DFT results

Within RPBE, the (10-12) surface of BaAgBi in P63/mmc (remark: on (10−12), next to Ag, Ba and Bi) is found to have a RPBE activation energy for N2* dissociation of 4.55 eV, a RPBE activation energy for N2 dissociation from the gas phase of 4.46 eV, a RPBE dissociative adsorption energy of N2 (adjacent fragments) of 3.45 eV and a RPBE transition-state energy for N2 dissociation of 4.464 eV.